Relaxed structures from a DFT study of the gas-phase oxidative addition Ir(Me-amd)(CO)2 + Si2H6 → Ir(Me-amd)(SiH3)2(CO)2; Me-amd: N,N'-dimethylacetamidinate

They can include metastable forms and fragments. Learned potentials proposed many of the starting structures.

A free molecule (6 C, 15 H, 1 Ir, 2 N, 2 O and 2 Si atoms, singlet), relaxed in ωB97X-D3(BJ):
28
pbc="F F F"
Ir 0.7 -0.798 -0.645
C -1.689 -0.717 1.599
H -2.049 -0.042 2.39
H -2.507 -0.858 0.873
H -1.479 -1.699 2.054
N -0.515 -0.194 0.952
C 0.064 0.986 1.146
C -0.421 2.02 2.122
H -0.646 1.562 3.095
H 0.327 2.808 2.274
H -1.343 2.487 1.741
N 1.092 1.099 0.328
C 1.884 2.273 0.074
H 1.867 2.983 0.917
H 1.532 2.806 -0.827
H 2.933 1.983 -0.096
C 1.836 -1.91 0.547
O 2.436 -2.614 1.206
C 1.714 -0.969 -2.209
O 2.306 -1.052 -3.183
Si -0.99 0.329 -1.91
H -0.756 0.395 -3.382
H -1.138 1.737 -1.433
H -2.322 -0.319 -1.73
Si -0.487 -2.726 -1.361
H -0.996 -2.641 -2.76
H 0.317 -3.985 -1.3
H -1.67 -2.943 -0.481
